Formula & Space group & System & Theory & Remark & Result \\
\hline
hafnium titanium oxide Hf2TiO6 & P42/mnm & (001)-oriented surface, 18.7 Å slab & HISS & - & theoretical minimum vertical band gap 4.768 eV \\
calcium scandium antimonide CaScSb & I4/mmm & (100)-oriented surface, 6.7 Å slab & vdW-DF-cx & - & electronic density of states near the Fermi level (within about 0.2 eV) 1.064 states/eV per atom \\
Al3Ga4AsSb6 & P1 & - & LAK & - & theoretical electronic gap between occupied and empty levels 0.000 eV \\
magnesium silicide & Pnma & (010)-oriented surface, 6.3 Å slab & vdW-DF2 & - & electronic density of states near the Fermi level (within about 0.2 eV) 0.413 states/eV per atom \\
CsRbY2Se4 & P-6m2 & (11-20) surface, 6.3 Å film & mBEEF & - & IP 4.27 eV \\
intermetallic Pd4Cu & I4/mmm & (110)-oriented surface, 7.7 Å slab & r2SCAN+D3(BJ) & - & electronic density of states near the Fermi level (within about 0.2 eV) 1.456 states/eV per atom \\
strontium aluminum titanium oxide SrAl2TiO6 & C2/c & (010)-oriented surface, 11.0 Å slab & PBEsol & - & E_vac − E_CBM 3.98 eV \\
lithium silver lutetium telluride LiAg3Lu4Te8 & P-3m1 & - & HSE06 & doubtful: the cell may not be fully relaxed & mass density 7.672 g/cc; mean nearest-neighbor separation 3.018 angstrom; a-axis lattice constant 8.546 angstrom; c-axis lattice parameter 7.019 angstrom; mean nearest-neighbour (NN) distance of lithium for a coordination number of 6 3.008 angstrom; mean nearest-neighbour (NN) distance of silver for a coordination number of 6 3.029 angstrom \\
AuLa2LiO2Se2 & P-4m2 & - & B1WC & - & theoretical E_g 2.11 eV \\
ScPtSn & - & (10-10) film, about 8 Å thick, with Pd for the outermost Pt & HSE06 & - & electronic density of states near the Fermi level (within about 0.2 eV) 0.576 states/eV per atom \\
intermetallic Ta3Cr8Ga & P3m1 & - & optB88-vdW & - & electronic density of states near the Fermi level (within about 0.4 eV) 0.857 states/eV per atom \\
In3PAs2 & I-4m2 & - & PBEsol & - & frequency of the lowest Γ-point optical mode (negative values denote imaginary frequencies) 48.91 cm⁻¹ \\
intermetallic La3Pt2Cu4 & - & (001) surface slab, ~8 Å thick ({10-11} of the parent hexagonal lattice), outermost Cu replaced by Ag & MVS & - & electronic density of states near the Fermi level (within about 0.2 eV) 0.572 states/eV per atom \\
Zr4CoCu3 & Pmm2 & neutral Zr-on-Co antisite, 32-atom cell & LDA & - & electronic density of states near the Fermi level (within about 0.4 eV) 1.049 states/eV per atom \\
CaMg2PBi & P3m1 & - & LDA & - & theoretical largest gap near E_F 0.469 eV; theoretical electronic gap between occupied and empty levels 0.469 eV \\
scheelite-type calcium molybdate & I41/a & W_Ca, site fraction 1/4 & PBEsol & doubtful: it relaxed to a cell whose proportions differ from the given one's by over 8% & total magnetization of the cell 1.405 μB; maximum spin magnetic moment on a single atom 0.699 μB \\
Ag2MgTeSe4 & Imma & V_Mg⁰, relative to the pure elements, supercell of 32 atoms & r2SCAN & - & ΔE_f 3.36 eV \\
AsTe2 & - & (0001) surface slab, ≈11-Å-thick layer & r2SCAN & - & theoretical E_g 0.00 eV \\
Ni2Sn3 & - & (0001) film, about 11 Å thick, with Co for the outermost Ni & HSE12 & - & net spin moment 0.23 μB per atom \\
MoWS3Se & C2/m & - & r2SCAN+D3(BJ) & - & a-axis lattice constant 25.77 angstrom; lattice constant b 3.199 angstrom; c-axis lattice parameter 5.541 angstrom; mass density 6.763 g/cc; mean nearest-neighbor separation 2.421 angstrom; β angle of the conventional unit cell 102.0 degrees \\
intermetallic Sc4Ir2Rh & R-3m & - & LDA & - & electronic density of states near the Fermi level (within about 0.2 eV) 0.561 states/eV per atom \\
Cu5Si2S7 & P1 & Ag substituting for Cu (site 3 of 3), 1 in 10 & HSE06 & - & energy of substitution 0.59 eV \\
Cu2ZnGa2Se5 & Cm & - & HSE06 & - & median of the optical transition energies 5.638 eV \\
B-V2O5 & C2/c & Ni substituting for V, 1 in 8 & HSE06 & - & a-axis lattice constant 11.76 angstrom; lattice constant b 4.649 angstrom; c-axis lattice parameter 5.281 angstrom; mean dopant–neighbour distance over the 3 closest atoms 1.838 angstrom; ΔV_atom/V_atom -2.046 % \\